DFT results

Formula  Symmetry  Case  Functional  Remark  Result
amorphous In-Ga-Zn oxide (In:Ga:Zn = 3:1:1)  -  11 O atoms (those within 4 Å of the defect) at interstitial H (charge -1; as H on metal; nearest metals In at 1.8 Å, In at 2.2 Å, Ga at 2.6 Å, In at 2.8 Å and In at 3.4 Å)  r2SCAN  not checked against measurements; a learned potential made the glass; usually not the lowest form at this charge; includes a lasting rearrangement of the glass; without the cell's charged background, about 0.2 eV higher per unit of positive charge  average defect-induced change in the initial-state O 1s binding energy of the same atoms -0.04 eV
formation of ring-opened BBB* from cyclo[BBB]* on molybdenum (110)  -  -  RPBE//rev-vdW-DF2  not checked against measurements  ΔEr (each adsorbed species calculated separately) -0.91 eV
Hf₃Ir₅B₂  P4/mbm  r2SCAN-relaxed structure  HSE06 + Boltzmann transport with a constant mean free path  the same calculation in r2SCAN missed its lab check; a component's sign depends on the scattering that is assumed; so anisotropic that a polycrystal's value can lie far from the mean; numerically unsure, as it hardly conducts in one direction  ordinary Hall coefficient R0 at 295 K in a weak field parallel to a (negative for electron-like carriers) 0.470 ×10⁻¹⁰ m³/C; low-field ordinary Hall coeff. (295 K, B ∥ c, n-type negative) -138 ×10⁻¹⁰ m³/C; direction-averaged ordinary low-field Hall coefficient RH at 295 K (negative for electrons) -45.6 ×10⁻¹⁰ m³/C
gaseous MoOI2  -  name: diiodooxomolybdenum  r²SCAN-D4//ωB97X-D3(BJ)  not checked against measurements  vertical ionisation energy (VIE) 8.39 eV; adiabatic IP 8.38 eV; adiabatic electron affinity Eea 2.09 eV
amorphous InGaZnO4 of low density (4.75 g/cm³)  -  O atom (neighbours Zn at 1.96 Å (which has 4 O), Zn at 2.01 Å (4 O), Zn at 2.09 Å (4 O), In at 2.15 Å (3 O); 3.47 Å from the defect) at an O vacancy holding one H (charge 0; as H on metal; the missing O was bonded to 1 In, 1 Ga and 1 Zn; nearest metals In at 1.8 Å, Zn at 2.0 Å, Ga at 2.3 Å, In at 3.7 Å and Zn at 4.1 Å)  r2SCAN  not checked against measurements; a learned potential made the glass; this form is never the stable one in HSE06  ¹⁷O isotropic hfcc -91.0 MHz; smallest-magnitude principal value of the ¹⁷O hyperfine tensor -73.0 MHz; principal ¹⁷O HFCC (middle in magnitude) -74.0 MHz; ¹⁷O hyperfine principal value (largest in magnitude) -125 MHz
LaCl₃ (101̄0) surface  -  top La atom (originally bonded to 8 Cl) carrying 1 CH3 (the surface has 1 Cl fewer), periodic surface cell, 1.96 nm² in area  r²SCAN+rVV10  -  Bader net atomic charge (NAC) of La 2.12 e; combined Bader charge of the ligands -0.60 e; outward displacement Δz of the lanthanum atom 0.00 Å; minimum La-surface bond length 2.90 Å; number of remaining La–surface bonds 7
Li₄Ba₃Sn₈  C2/m  r2SCAN-optimized geometry with lattice parameters b < c < a  LAK  -  resistivity scaling figure of merit ρλ (constant-λ approximation, from orientation-averaged σ) 85.9 ×10⁻¹⁶ Ω m²
amorphous In-Ga-Zn-O (In:Ga:Zn = 1:3:2)  -  Zn atom (bonded to 4 O; 3.07 Å from the defect) at an O vacancy holding two H (charge +2; as one H on metal and a hydroxyl; the missing O was bonded to 1 In, 1 Ga and 2 Zn; nearest metals Ga at 1.7 Å, Zn at 2.1 Å, Zn at 2.3 Å, In at 2.8 Å and Ga at 3.5 Å)  r2SCAN  not checked against measurements; a learned potential made the glass; without the cell's charged background, about 0.2 eV higher per unit of positive charge; with the core hole its sign may differ  Zn 1s binding energy shift in the initial-state approximation, relative to the Zn mean in the pristine film 0.04 eV; change in the atom's initial-state Zn 1s binding energy on introducing the defect 0.10 eV